crystal	space group	system	method	remark	result
amorphous In-Ga-Zn oxide (In:Ga:Zn = 3:2:1)	-	In atom (bonded to 6 O; 3.64 Å from the defect) at interstitial H (charge -1; as H on metal; nearest metals Ga at 1.7 Å, In at 2.1 Å, In at 2.1 Å, In at 2.9 Å and Ga at 3.2 Å)	DFT-r2SCAN	such values missed their lab check, which had only other elements; a learned potential made the glass; usually not the lowest form at this charge	quadrupole coupling C_Q of ¹¹⁵In -214 MHz; field-gradient asymmetry η 0.44
SiO₂(101) surface (α-cristobalite) bearing 4.9 OH/nm² as single silanols	-	reaction OH* + aniline → NHPh* + H2O (surface group's replacement), 1.63 nm² surface cell	ωB97M-V//r²SCAN+rVV10 with a CCSD(T) cluster correction	not checked against measurements	activation barrier (largest rise from a minimum to a saddle) 1.90 eV; reverse barrier (largest rise from a minimum to a saddle) 1.16 eV
wurtzite GaN	P63mc	Ca on Ga's site next to Sc on Ga's site, charge 0, spin 1/2, about C1 symmetry, nucleus: Sc with 4 N at 2.01 to 2.08 Å, part of the defect, 4.9 Å from the atom with the most spin	r²SCAN on HSE06 geometries	transition-metal guests' couplings missed their lab check	isotropic ⁴⁵Sc hyperfine coupling a -0.15 MHz; axial ⁴⁵Sc hyperfine coupling b (A∥ = a + 2b) 0.12 MHz
In-Ga-O in the amorphous phase (In:Ga at. ratio 1:2)	-	O atom (bonded to 1 In and 2 Ga at 1.84 to 2.13 Å), sample 3, generated by quenching, no defect introduced	LAK on r²SCAN geometries	such values missed their lab check; a learned potential made the glass	quadrupole coupling C_Q of ¹⁷O 5.17 MHz
vacuum-separated HfO₂ (112) slab containing 8 cation planes and constructed from the tetragonal structure (space group P42/nmc)	-	indices for (a, b, c) = (3.6, 3.6, 5.2) Å, 3 HCl(ads) per 36 Å² on each side	PBEsol on r²SCAN+rVV10 geometries	not checked against measurements; it may have no barrier to the lower form; only metastable	surface energy (mean of both faces, relative to the crystal and free HCl at 0 K) -0.35 J/m²; energy relative to the bulk monoclinic (P21/c) phase and free HCl at 0 K 34.8 meV per cation
monoclinic zirconium(IV) oxide	P2₁/c	Be substitutional on Zr (Be_{Zr}), charge -2, C1 symmetry, local vibrational mode: the 2nd highest of 2	HSE06 at r²SCAN's lattice	its lab check passed, but had no case like this; may lie within the host's longitudinal optical band	harmonic wavenumber 866 cm-1
clean Pd(111) surface	-	In atom (in CH3In; bonded to C, and to 3 Pd of the surface) of reacted InMe3 (split into CH3In (on Pd) and 2 × CH3 (on Pd)), surface concentration Γ = 0.95 nm⁻²	r²SCAN ΔSCF on r²SCAN+rVV10 geometries	its lab check passed, but had no case like this; its calibration, in a metal, may not carry over; other products may be lower	core-level In 3d5/2 binding energy (from the Fermi level, calibrated to one measured line) 443.81 eV
(001)-oriented monoclinic HfO₂ on amorphous SiO₂	-	Hf atom (bonded to 1 H at 1.99 Å and 7 O at 2.07 to 2.39 Å; bonded to the added H; 4.2 Å into the monoclinic HfO2 from the interface) at interstitial H (charge -1; 4.5 Å into the monoclinic HfO2 from the interface) in a stack	PBEsol ΔSCF on HSE06 geometries	atoms' shifts narrowly missed their lab check; one small model of the interface; the frozen core made Hf's shifts 21% too large in test molecules	core-level Hf 4f binding-energy shift (relative to the same atom without the defect) -0.47 eV; initial-state part of the Hf 4f shift (relative to the same atom without the defect) -0.35 eV; final-state (screening) part of the Hf 4f shift (relative to the same atom without the defect) -0.12 eV
alpha-quartz germanium(IV) oxide	P3₁21	pair made of an Al substitutional on Ge and an O vacancy (Al_{Ge}–V_{O}), most stable configuration of each charge state	DFT-r2SCAN	the pair may not be bound; not checked against measurements	lowest principal value of the elastic dipole (positive if it expands the crystal) (charge -1, Fermi level at the valence band top) -4.8 eV; middle principal value of the elastic dipole (positive if it expands the crystal) (charge -1, Fermi level at the valence band top) -0.6 eV; highest principal value of the elastic dipole (positive if it expands the crystal) (charge -1, Fermi level at the valence band top) 2.2 eV
gas-phase ligand exchange Hf(N(CH3)2)4 + AlCl3 → Hf(N(CH3)2)3Cl + Al(N(CH3)2)Cl2	-	-	ωB97M-V//ωB97X-D3(BJ)	not checked against measurements	reaction enthalpy at 298 K -65.6 kJ/mol; Gibbs energy of reaction at 100 °C and 1 bar -65.0 kJ/mol; Gibbs energy of reaction at 200 °C and 1 bar -65.3 kJ/mol; Gibbs energy of reaction at 300 °C and 1 bar -65.7 kJ/mol; Gibbs energy of reaction at 400 °C and 1 bar -66.1 kJ/mol
(0001) surface of β-Si₃N₄ with NH₂ and NH coverages of 6.0 and 6.0 nm⁻²	-	N atom (in C4H13N2Si; bonded to 2 H and Si; accepting an H bond from N) of the adsorbed product of the step N-SiH2(NHtBu)* + NH2 → N-SiH(NH2)(NHtBu)* + H (earlier: SiH2(NHtBu)2 binds at N-H and loses NHtBu as tBuNH2), surface concentration Γ = 0.67 nm⁻²	r²SCAN on r²SCAN+rVV10 geometries	the product may have lower forms	Bader charge of N (ground state) -1.61 e; Bader charge of N (with the core hole, counting its charge) -1.39 e; adsorbate's gain of Bader electrons with the core hole (which overstates the charge transfer) 0.12
clean Ta(110) surface	-	band of the bend of CH bonded to two C and two Ta (mixed with the C-C stretch of CH bonded to two C and two Ta; the 3rd highest in wavenumber of 9 such; one mode per cell) at the reacting site after the step RuCp2 → Ru(C5H5)* + C5H5*, cell area 1.2 nm²	DFT-PBEsol	such values missed their lab check in r2SCAN+rVV10; the product may have lower forms	harmonic wavenumber 1128 cm-1